Computed values

When CH3 adsorbate on the Al-terminated (100) surface of RuAl precovered with 2.5 C₂H₅C₅H₄ per nm² (1.61 nm² cell) is calculated with optB88-vdW//rev-vdW-DF2 (remark: the same calculation in rev-vdW-DF2 missed its lab check on clean surfaces; the layer rearranges into a higher form than its reference, and a lower one may exist; the search may have missed a lower arrangement of the layer), the E_ads (negative if bound) is -2.07 eV. We ran ωB97M-V//r2SCAN+rVV10 on tBuOH adsorbed on bare monoclinic ZrO2(-111) (coverage 0.75 per nm², intact) (remark: at best metastable, as a reacted form is lower in r2SCAN+rVV10) and found that its adsorption energy E_ads (negative = exothermic) is -1.64 eV. When CH3 on Al/Rh-terminated RhAl(110) with 3.0 preadsorbed PF3 per nm² (1.01 nm² cell) is calculated with r2SCAN+rVV10//rev-vdW-DF2 (remark: the same calculation in rev-vdW-DF2 missed its lab check on clean surfaces), the E_ads (negative if bound) is -1.87 eV and the coverage-induced change in adsorption energy from the clean surface (positive if weaker) is 0.03 eV. We ran r2SCAN+rVV10//rev-vdW-DF2 on SiH2I2 on Ni/Si-terminated NiSi(111) with preadsorbed Cp (1.9 nm⁻²) (1.54 nm² cell) (remark: the same calculation in rev-vdW-DF2 missed its lab check on clean surfaces; an adsorbed state may be short-lived) and found that its E_ads (negative if bound) is -0.63 eV.